{"formula": "Cd2DyIn", "sg": "P4/mmm, tetragonal", "xc": "DFT (r2SCAN)", "remark": "4f moments left out", "net magnetic moment [μB per atom]": 0.0}
{"formula": "Cl2InNbO2", "sg": "Amm2, orthorhombic", "xc": "vdW-DF-cx", "net magnetic moment [μB per atom]": 0.0}
{"formula": "strontium thiocyanate (Sr(SCN)2)", "sg": "P-4m2, tetragonal", "xc": "DFT (r2SCAN)", "net magnetic moment [μB per atom]": 0.0}
{"formula": "nitryl hexafluorobromate ((NO2)BrF6)", "sg": "P1, triclinic", "xc": "r²SCAN+D4", "net magnetic moment [μB per atom]": 0.0}
{"formula": "Y8Ru4N3", "sg": "P4/mmm", "xc": "r²SCAN+rVV10", "net magnetic moment [μB per atom]": 0.0}
{"formula": "rock salt terbium antimonide", "xc": "DFT (r2SCAN)", "remark": "4f moments left out", "net magnetic moment [μB per atom]": 0.0}
{"formula": "IrN3Sr3", "sg": "P63/m, hexagonal", "xc": "DFT (r2SCAN)", "net magnetic moment [μB per atom]": 0.1}
{"formula": "CaIn2O4", "sg": "C2/m", "xc": "DFT (r2SCAN)", "net magnetic moment [μB per atom]": 0.0}
{"formula": "LuThRh6", "sg": "Fm-3m", "xc": "DFT (PBEsol)", "net magnetic moment [μB per atom]": 0.0}
{"formula": "cesium triiodide (CsI3)", "sg": "R-3m, rhombohedral", "xc": "DFT (PBE)", "net magnetic moment [μB per atom]": 0.0}
{"formula": "O6SnTa2", "sg": "P-31m, trigonal", "xc": "r²SCAN+rVV10", "net magnetic moment [μB per atom]": 0.0}
{"formula": "MoO4Sn", "sg": "I41/a, tetragonal", "xc": "DFT (r2SCAN)", "net magnetic moment [μB per atom]": 0.0}
{"formula": "Cs2Cu2S4Sn", "sg": "Ibam, orthorhombic", "xc": "DFT (r2SCAN)", "net magnetic moment [μB per atom]": 0.0}
{"formula": "actinium oxybromide (AcOBr)", "sg": "P4/nmm, tetragonal", "xc": "DFT (r2SCAN)", "net magnetic moment [μB per atom]": 0.0}
{"formula": "LaPdSb", "sg": "P63mc, hexagonal", "xc": "r²SCAN+rVV10", "net magnetic moment [μB per atom]": 0.0}
{"formula": "CaO6Pb2W", "sg": "R3, rhombohedral", "xc": "r²SCAN+rVV10", "net magnetic moment [μB per atom]": 0.0}
{"formula": "Ba2TeI2", "sg": "R-3m", "xc": "r²SCAN+rVV10", "net magnetic moment [μB per atom]": 0.0}
{"formula": "Ca2LuBiO6", "sg": "R-3", "xc": "r²SCAN+rVV10", "net magnetic moment [μB per atom]": 0.0}
{"formula": "rhenium monosilicide (ReSi)", "sg": "P213, cubic", "xc": "DFT (r2SCAN)", "net magnetic moment [μB per atom]": 0.0}
{"formula": "Ba2BiGaO6", "sg": "Fm-3m, cubic", "xc": "DFT (r2SCAN)", "net magnetic moment [μB per atom]": 0.0}
{"formula": "ordered Hg0.5Cd0.5V2O6", "sg": "P-1, triclinic", "xc": "DFT (r2SCAN)", "net magnetic moment [μB per atom]": 0.0}
{"formula": "half-Heusler MgPtSb", "sg": "F-43m", "xc": "r²SCAN+rVV10", "net magnetic moment [μB per atom]": 0.0}
{"formula": "HoIn2Li", "sg": "Fm-3m, cubic", "xc": "DFT (r2SCAN)", "remark": "4f moments left out", "net magnetic moment [μB per atom]": 0.0}
{"formula": "BaNaOs4P4", "sg": "Cmmm, orthorhombic", "xc": "DFT (r2SCAN)", "net magnetic moment [μB per atom]": 0.0}
{"formula": "ordered Sn0.5Ge0.5F2", "sg": "P21, monoclinic", "xc": "optB86b-vdW", "net magnetic moment [μB per atom]": 0.0}
{"formula": "Na2S2Zn", "sg": "Ibam, orthorhombic", "xc": "DFT (r2SCAN)", "net magnetic moment [μB per atom]": 0.0}
{"formula": "NaP3Rb2Zn3", "sg": "P-62m, hexagonal", "xc": "rev-vdW-DF2", "net magnetic moment [μB per atom]": 0.0}
{"formula": "S4Sb2Sr", "sg": "R-3m, rhombohedral", "xc": "r²SCAN+rVV10", "net magnetic moment [μB per atom]": 0.0}
{"formula": "Zr4Ru3Os", "sg": "I4/mmm", "xc": "DFT (r2SCAN)", "net magnetic moment [μB per atom]": 0.0}
{"formula": "BrGa2SbSe", "sg": "Pmn21, orthorhombic", "xc": "hybrid DFT (HSE06)", "net magnetic moment [μB per atom]": 0.0}
{"formula": "alpha-zinc pyrovanadate", "xc": "r²SCAN+rVV10", "net magnetic moment [μB per atom]": 0.0}
{"formula": "YIr2Be2", "sg": "I4/mmm", "xc": "DFT (r2SCAN)", "net magnetic moment [μB per atom]": 0.0}